First-principles data

| formula | space group | system | method | remark | result | lab value |
|---|---|---|---|---|---|---|
| Na4GaI5 | C2/m | - | PET-OMat-S (machine-learned potential) | - | compression modulus 16 GPa | - |
| MgCu2HfTe4 | I-42m | - | GGA-PBEsol | - | compression modulus 52 GPa | - |
| Sc-Ag-Al-Sn compound ScAgAlSn | Pmmm, #47 | - | SevenNet-l3i5 (machine-learned potential) | without LO-TO splitting | highest Γ-point phonon frequency 202 cm^-1 | - |
| Sr4Pd8Bi3Sb | Fmm2 | -3% biaxial strain in the (010) plane | HSE | - | calculated energy gap 0.00 eV | - |
| scandium bismuth antimonide Sc2BiSb | P-6m2, #187 | - | r²SCAN-L | - | average DOS within approximately ±0.4 eV of the Fermi level 0.245 states/eV per atom | - |
| scandium aluminum tungsten oxide Sc3Al3WO12 | R3, #146 | - | CHGNet 0.3.0+D3(BJ) (machine-learned potential) | - | V/N 10.4 Å³ per atom | - |
| LaCsSeTe | R3m, #160 | - | AM05 | - | calculated energy gap 1.73 eV | - |
| Co3Al2 | R-3m | -0.8% uniaxial strain along [0001] | MACE-MPA-0 (machine-learned potential) | - | energy relative to the unstrained structure 0.662 meV/atom; uniaxial stress (tension positive) -2.090 GPa | - |
| molybdenum ruthenium silicide MoRuSi | P-6m2, #187 | - | LDA | - | average DOS within approximately ±0.2 eV of the Fermi level 0.364 states/eV per atom; mean Fermi speed 5.411 10⁵ m/s | - |
| Mn-Pt-Cu compound Mn3Pt12Cu | P4/mmm, #123 | - | GGA-PBEsol | - | S-wave velocity of the polycrystalline material 2.325 km s⁻¹; θD from elastic constants 318.7 K | - |
| vanadium chromium boride VCrB2 | Cm, #8 | - | rSCAN | doubtful: it includes the strain energy of another functional's geometry | ΔEf -0.66 eV atom⁻¹ | - |
| ZrTiSe2H2Br2 | R3m, #160 | under biaxial strain of -1.5% in the (0001) plane | HSE06+D3 | - | calculated energy gap 2.01 eV | - |
| Cd3ZnTe2Se2 | Cm, #8 | ordered, space group P1, 50% unlike pairs | HSE | - | calculated energy gap 1.46 eV | - |
| C7H5P | Pc, #7 | [010] axis strained uniaxially by -0.5% | rVV10 | doubtful | harmonic average of the effective mass of holes over crystal directions 2.610 m_e | - |
| LaAg2BiO2Se2 | P4mm, #99 | - | rVV10 | - | calculated lowest direct band-gap energy E_dir 0.431 eV | - |
| MnCo | R-3m | - | rSCAN | not the ground state; doubtful: it includes the strain energy of another functional's geometry | energy per atom referenced to the CsCl-type structure 839.4 meV/atom | - |
| orthorhombic PbO | - | - | TASK | - | absorption edge at α = 10 μm⁻¹ 3.926 eV; reflectivity at 589 nm 16.05 %; optical constant n at 589 nm 2.337; imaginary refractive index (589 nm) 0.000; optical constant n at 193 nm 1.991; imaginary refractive index (193 nm) 1.443 | refractive index = 2.61 (massicot, at 589 nm) |
| V-Ni-Co-Ga compound VNiCoGa | F-43m, #216 | lattice fixed to that of VIrCoGa | r²SCAN | - | average DOS within approximately ±0.2 eV of the Fermi level 0.923 states/eV per atom; mean Fermi speed 1.450 10⁵ m/s; spin polarization around the Fermi energy 83.67 %; highest spin magnetic moment among all atomic sites 1.431 Bohr magnetons | - |
| lithium tin oxide Li2SnO3 | Cmc21, #36 | - | PBEsol+D3(BJ) | - | calculated energy gap 2.09 eV | - |
| hafnium aluminum nitride Hf5Al2N3 | R-3m, #166 | uniaxially strained by +1% along [11-20], zero transverse strain | HSE | - | average DOS within approximately ±0.2 eV of the Fermi level 0.267 states/eV per atom | - |
| NiGeO3 | R32, #155 | ordered, space group R32, 88% unlike pairs | GGA-PBEsol | not the ground state | compression modulus 220 GPa | - |
| Sc3AlO | Pm-3m | -3% biaxial strain in the (111) plane | r²SCAN | - | average DOS within approximately ±0.2 eV of the Fermi level 0.619 states/eV per atom; energy relative to the unstrained structure 23.63 meV/atom; mean in-plane normal stress in the tension-positive convention -7.716 GPa | - |
| rubidium potassium barium phosphide RbKBa2P2 | P-4m2, #115 | - | WC | - | calculated energy gap 0.87 eV | - |
| Mn2CoS2O4 | Cm | +1.6% uniaxial strain along [010], other dimensions held | HSE | - | calculated energy gap 0.00 eV | - |